According to DD-r²SCAN, a nickel atom occupying a zirconium lattice site in monoclinic zirconium dioxide (net spin 2 μB at charge +2 and 1 μB at charge +1, in a metastable form at charge +2) (remark: the same atoms are lower as another defect; the host itself traps this carrier about as well) has a transition level above valence band (+2/+1) of 0.67 eV and a transition level below conduction band (+2/+1) of 5.34 eV.
According to LDA on r²SCAN+rVV10 geometries, a free-standing (101) film of 6 cation layers cut from tetragonal (P42/nmc) HfO2 (indexed on a 3.6 × 3.6 × 5.2 Å cell, with 2 H2O taken up on each face, doped with 1 Si for Hf per 45 Å² cell, dopants in the second cation layer at the face with the lower vacuum level before doping) (remark: not checked against measurements; sensitive to the arrangement of H) has a change on doping in the vacuum-level step (face with the higher vacuum level before doping minus face with the lower vacuum level before doping) of 0.64 eV.
At the HSE06 level, N on B's site in BN (F-43m) (net spin 1 μB at charge +1 and 0 μB at charge 0) (remark: such values missed their lab check) shows a relaxation energy (charge +1, from the geometry of charge 0) of 0.98 eV, a Huang Rhys factor (charge +1, from the geometry of charge 0) of 10, an effective phonon energy (charge +1, along the +1/0 configuration coordinate) of 92 meV, a relaxation energy (charge 0, from the geometry of charge +1) of 0.94 eV, a Huang Rhys factor (charge 0, from the geometry of charge +1) of 11 and an effective phonon energy (charge 0, along the +1/0 configuration coordinate) of 78 meV.
According to HISS, near-interface H interstitial in HfO<sub>2</sub>/Si(001) (0.7 Å into the amorphous HfO2 from interface 1, the upper (001) face of Si against HfO2, bonded to 1 O at charge +1, bonded to 1 Hf + 1 Si at charge -1) (remark: one site in one model; one charge is only metastable; its depth differs with its charge; the same calculation in HSE06 missed its lab check) has a transition level above valence band of Si (+1/-1) of 1.59 eV.
According to r2SCAN, Ge on Ga's site next to Zn on Ga's site in β-Ga2O3 (C2/m) (in its lowest form at each charge) (remark: not checked against measurements) has a relaxation volume (charge +1, Fermi level at the valence band top) of 2.1 Å³ and a relaxation volume (charge +1, Fermi level at the conduction band bottom) of 9.3 Å³.
At the level of a mean-field microkinetic model on RPBE//rev-vdW-DF2 (worse than guessing on published processes), thermal ALD of MoSi2 on Mo/Si-terminated tetragonal MoSi2(110) from MoF5, then Si2H6 (doses: 10 Pa for 2 s then 100 Pa for 10 s, with 5 s purges) (remark: this model missed its lab check; growth from the precursor alone may be false; some by-products' volatility is assumed; no growth of MoSi2; that may be false, as this functional puts deposition too far uphill; the amount may depend on the film's assumed reach; a gap in growth may be false, as a full layer can jam in the model) shows a net Mo growth per cycle (200 °C) of 0.00 atoms/nm² and a net Si growth per cycle (200 °C) of 0.00 atoms/nm².
At the RPBE//rev-vdW-DF2 level, the reaction Al(C2H5)2* + NiCl2* → Al(C2H5)2Cl* + NiCl* on Al-terminated Ni2Al3(10-11) (remark: the saddle is only one stage's, and another may be higher; DFT didn't follow the whole path) shows an activation barrier from the separately adsorbed reactants of 0.46 eV.
According to HSE06, a nitrogen–titanium defect pair (N<sub>i</sub>–Ti<sub>Hf</sub>) in baddeleyite-type hafnia (net spin 0 μB at charge +3 and 1 μB at charge +2, in a metastable form at charge +2) (remark: it has rearranged away from the named sites) has a mass-weighted displacement ΔQ between the charge states (+3/+2) of 1.94 amu^½ Å and a largest displacement of an atom between the charge states (+3/+2) of 0.14 Å.
According to r²SCAN with semicore states, an O atom (bonded to 3 In at 2.07 to 2.24 Å) in amorphous In-Ga oxide (In:Ga = 2:1) (defect-free, quenched sample 5) (remark: such values missed their lab check; a learned potential made the glass; the sign means little, as η is near 1) has a quadrupole coupling C_Q of ¹⁷O of -5.16 MHz.
According to optB88-vdW on rev-vdW-DF2 geometries, an ordered monolayer of the amine C10H6F17N (R-NH2 → RNH2*, R = 1H,1H,2H,2H-perfluorodecyl) on pristine Cu(110) (remark: not checked against measurements; a thicker slab binds a little more weakly; a small difference, which magnifies errors) has a reaction energy per added molecule (on going from 2.79 to 3.19 per nm², negative if favourable) of -1.9 eV and a reaction energy per added molecule (on going from 3.19 to 3.72 per nm², negative if favourable) of -2.4 eV.
According to r2SCAN, a vacancy–aluminum defect pair (Vac<sub>N</sub>–Al<sub>Ga</sub>) in gallium nitride (net spin 1 μB at charge +2 and 0 μB at charge +1) (remark: one charge is never the lowest (negative U); the pair isn't bound at some charges; one charge would lose its carrier to a band; such energies were too low in their lab check) has a vertical emission energy if radiative (electron capture at charge +2) of 1.56 eV and a vertical photoionization energy (hole release from charge +2) of 0.80 eV.
According to HSE06 on r²SCAN geometries, a Ga atom (bonded to 4 O; to 5 O without the defect; 3.92 Å from the defect) at an O vacancy (charge 0; the missing O was bonded to 2 In and 2 Zn; nearest metals In at 1.6 Å, In at 1.8 Å, Zn at 2.3 Å, Zn at 2.5 Å and Zn at 3.2 Å) in a-InGaZnO (In:Ga:Zn = 3:1:1) (remark: such values missed their lab check; a learned potential made the glass; includes a lasting rearrangement of the glass) has a quadrupole coupling C_Q of ⁷¹Ga of -13.7 MHz.
According to r²SCAN ΔSCF, an In atom (neighbours O at 2.01, 2.01, 2.05 and 2.08 Å; nearest metal In at 3.06 Å; 2.52 Å from the defect) at an O vacancy (charge +2; the missing O was bonded to 4 In; nearest metals In at 2.4 Å, In at 2.5 Å, In at 2.5 Å, In at 2.7 Å and Zn at 3.5 Å) in amorphous ternary oxide containing indium and zinc in a mole ratio of 2 to 1 (remark: not checked against measurements; a learned potential made the glass; without the cell's charged background, about 0.2 eV higher per unit of positive charge) has a core-level In 3d binding-energy shift (relative to its element's mean in the defect-free film) of 0.00 eV.
According to rev-vdW-DF2, CH<sub>3</sub>CH<sub>2</sub>I adsorbed on (110)-oriented molybdenum after prior adsorption of 2.3 C₅H₅ groups per nm² (1.75 nm² cell) (remark: this method missed its lab check on clean surfaces) has an adsorption energy (negative if bound) of -1.31 eV.
At the HSE06 ΔSCF on r²SCAN+rVV10 geometries level, a C atom (bonded to 3 H and C; C-C 1.55 Å) of intact adsorbed ZnEt2 on AlN(0001) with 0.75 F per top-layer Al atom (coverage 1.00 per nm²) (remark: its lab check passed, but had no case like this; the slab has an unscreened polarization field; the slab's own field lowers the top's lines by roughly 0.55 eV against the substrate's; at best metastable, as a reacted form is lower; a bond of the surface opens) shows a core-level C 1s binding energy (from the vacuum level of the adsorbate-free surface, calibrated to one measured line) of 291.50 eV.
At the PBE0-D3(BJ)/SMD//B3LYP-D4 level, the aqueous cleavage of the Si-O bond of Si-OH at a corner of the cube Si8O12, whose other corners bear H (a cluster model of SiO2) by F⁻ (3 further explicit waters, etchant at 1 mol/L, associative path) (remark: this method missed its lab check; the change with temperature is unreliable) shows a log10 of the Eyring rate per bond in s⁻¹ (80 °C, 1 mol/L of etchant) of -5.5.
At the harmonic transition-state theory on r²SCAN+rVV10//rev-vdW-DF2 level, the reaction CuH* → Cu* + H* on Al/Cu-terminated θ-CuAl2(101) (remark: the same calculation in rev-vdW-DF2 missed its lab check on barriers) shows a log10 of the forward rate constant in s⁻¹ (200 °C) of 13.0, a log10 of the forward rate constant in s⁻¹ (300 °C) of 13.0, a log10 of the forward rate constant in s⁻¹ (400 °C) of 13.0 and a log10 of the backward rate constant in s⁻¹ (300 °C, per site at unit coverages) of 11.1.
According to harmonic transition-state theory on rev-vdW-DF2, CH<sub>3</sub>NC(CH<sub>3</sub>)NC* + O* -> CH<sub>2</sub>NC(CH<sub>3</sub>)NC* + OH* on Co (0001) (remark: this method missed its lab check on barriers) has a log10 of the forward rate constant in s⁻¹ (200 °C, per site at unit coverages) of -0.4, a log10 of the forward rate constant in s⁻¹ (300 °C, per site at unit coverages) of 1.7, a log10 of the forward rate constant in s⁻¹ (400 °C, per site at unit coverages) of 3.3 and a log10 of the backward rate constant in s⁻¹ (300 °C, per site at unit coverages) of 4.7.
According to rev-vdW-DF2, RuCl2(CO)3 adsorbed on Ru(0001) already carrying 13.8 Al adatoms per square nanometre (surface cell area 1.02 nm²) (remark: an adsorbed state may be short-lived; it may split as it lands) has a net Bader charge on the adsorbate of -2.79 e, a work function change on adsorption of 0.46 eV and a highest harmonic wavenumber of the adsorbate of 2023 cm-1.
At the PBEsol level, a single S atom adsorbed on Mg(0001) (remark: not checked against measurements) shows an adsorption energy from the free atom (negative if bound) of -5.516 eV.
At the r2SCAN level, an O atom (bonded to 3 Ga; 3.82 Å from the defect) at interstitial H (charge -1; as a hydroxyl; nearest metals Zn at 2.5 Å, Ga at 2.5 Å, Zn at 2.6 Å, Ga at 2.8 Å and Ga at 3.0 Å) in amorphous ternary oxide containing gallium and zinc in a mole ratio of 5 to 1 (remark: not checked against measurements; a learned potential made the glass; metals trap two of the electrons; without the cell's charged background, about 0.2 eV higher per unit of positive charge; with the core hole its sign may differ) shows an initial-state O 1s binding-energy shift (relative to its element's mean in the defect-free film) of 0.39 eV and an initial-state O 1s binding-energy shift (relative to the same atom without the defect) of 0.10 eV.
At the harmonic transition-state theory on RPBE//rev-vdW-DF2 level, the reaction SiH3CH3* → SiH2CH3* + H* on Si-terminated MnP-type RhSi(011) (axes b < a < c) precovered with 4.4 PF3 per nm² (1.58 nm² cell) (remark: any barrier to entering the layer is left out) shows a log10 of the reaction probability per collision from the gas (300 °C, if the layer doesn't block it) of -12.6.
According to r2SCAN, a vacancy–boron defect pair (Vac<sub>As</sub>–B<sub>Ga</sub>) in gallium arsenide (charge +1, Cs symmetry, local vibrational mode: the highest of 3) has a share of the mode's kinetic energy (on the defect's B) of 0.93, a share of the mode's kinetic energy (on an As 2.06 Å from the defect's B, the higher in share of 2 such) of 0.03, a share of the mode's kinetic energy (on an As 2.06 Å from the defect's B, the lower in share of 2 such) of 0.03 and an angle of the motion from a ⟨110⟩ direction (for the defect's B) of 0 degrees.
At the transition-state theory on r²SCAN+rVV10 level, the reaction H2(g) → H* + H* (dissociative adsorption) at the two atoms of one dimer (bare As and bare As) on bare InAs(001)-β2(2×4) (the dimer is a top one, 2.96 nm² cell) (remark: this method missed its lab check on barriers) shows a log10 of the rate of crossing the barrier in s⁻¹ (from the gas at 1 Torr, per free site, 400 °C) of -11.5, a log10 of the rate of crossing the barrier in s⁻¹ (from the gas at 1 Torr, per free site, 550 °C) of -8.5 and a log10 of the rate of crossing the barrier in s⁻¹ (from the gas at 1 Torr, per free site, 700 °C) of -6.4.
According to PBEsol on HSE06 geometries, a silicon interstitial in 4H-silicon carbide (4H polytype, charge +1, spin 1/2, about C1 symmetry, nucleus: C with 4 Si at 1.87 to 1.90 Å, 6.64 Å from the atom with the most spin) (remark: this charge is never the stable one; probably depends on the cell's size; sensitive to the k-mesh) has a net spin on the atom (in its Voronoi cell) of 0.013 electrons.
At the binary-encounter-Bethe (BEB) theory on G0W0 levels//ωB97X-D3(BJ) level, gaseous VBr (name: vanadium monobromide) (remark: not checked against measurements) shows a peak total electron-impact ionization cross section of 9.44 Å² and an electron energy at the peak of the ionization cross section of 64 eV.
At the HISS level, a vacancy of O in wurtzite BeO (P63mc) (net spin 1 μB at charge -3 and 0 μB at charge -4, in a metastable form at charge -3) (remark: one charge is never the lowest (negative U); the same atoms are lower as another defect; an unsure charge correction; this method missed its lab check) shows a transition level above valence band (-3/-4) of 9.48 eV and a transition level below conduction band (-3/-4) of 1.36 eV.
According to r²SCAN+rVV10, the reaction Si-C + H2S → Si-SH + H-C of one molecule with one Si-C bond in amorphous silicon oxycarbide with 9% C and no H (modelled as Si42C10O64) (at one 1.93 Å bond picked as typical, with the attacked Si bonded to 2 O and 2 C, and the leaving C to 4 Si at angles of 108°, 111° and 127° to the bond) (remark: barely checked against measurements; the glass is a bond-switching model; probably about 0.2 eV too low, to judge by coupled cluster on molecules) has a transition-state energy (relative to the free gas and the empty glass) of 2.95 eV and an activation barrier (from the molecule's lowest state beside the bond) of 3.39 eV.
At the r²SCAN+rVV10 level, a single P atom adsorbed on Ag(100) shows a distance to the nearest Ag atom (at the easiest hop's saddle) of 2.32 Å, a height above the clean surface's outermost atom (at the easiest hop's saddle) of 1.63 Å, a Bader charge (at the easiest hop's saddle) of -0.27 e and a magnitude of its Hirshfeld spin moment (at the easiest hop's saddle) of 0.00 μB.
At the r²SCAN on r²SCAN+rVV10 geometries level, a free-standing (001) film of 6 cation layers cut from monoclinic (P21/c) Hf0.5Zr0.5O2 (Hf and Zr in alternate planes, 2×1 cell, bare, doped with 1 Ge for Hf per 53 Å² cell, dopants in the outermost cation layer at the face with the lower vacuum level before doping) (remark: the same calculation in r2SCAN+rVV10 missed its lab check; includes a lasting rearrangement of the host) shows a segregation energy from the film's middle (negative if favorable) of -1.047 eV per Ge.
According to r2SCAN, an In atom (bonded to 5 O and 1 H; to 5 O without the defect; 2.24 Å from the defect) at an O vacancy with one H 2.7 Å away (charge -1; as H on metal; the missing O was bonded to 1 In, 1 Ga and 1 Zn; the metals nearest to the vacant site are Ga at 1.6 Å, Zn at 1.7 Å, In at 2.3 Å, Zn at 3.2 Å and Zn at 3.7 Å) in amorphous In-Ga-Zn oxide (In:Ga:Zn = 5:1:6) (remark: such values missed their lab check, which had only other elements; a learned potential made the glass; it may ionize in a larger cell; metals trap two of the electrons, and in HSE06 such forms are almost never as stable as charge +1) has a quadrupole coupling C_Q of ¹¹⁵In of 191 MHz and a field-gradient asymmetry η of 0.82.
At the PBEsol level, the C54 TiSi<sub>2</sub>(001)/N-terminated TiN(111) coincidence interface containing interstitial B (one solute atom per 1.38 nm², matched at 7:19 surface cells, rotated by 4.2°, TiN strained by -3.1% and -3.6%, with a the shortest axis and c the longest) (remark: not checked against measurements; an idealized interface, with no sites tried inside the TiN) shows a segregation energy from an interstitial site in bulk TiSi2 (negative if bound) (most stable site) of -0.75 eV.